DFT results

Calculations on the band of the O-H stretch of weakly hydrogen-bonded OH bonded to Si (one mode per cell) at the reacting site after the step O-HfCl3* + Me2NNH2 → O-HfCl2(NHNMe2)* + HCl (earlier: HfCl4 binds at O-H and loses Cl as HCl) on (101) surface of α-cristobalite SiO2 with 4.9 Q³ silanols/nm² (1.6 nm² surface cell) with r2SCAN+rVV10 (remark: the product may have lower forms) yield an average interatomic distance in the bonds that stretch of 0.963 Å, a longitudinal Cartesian force constant between the bonded atoms of 49.4 eV/Å² and a H···O hydrogen bond distance of 2.49 Å.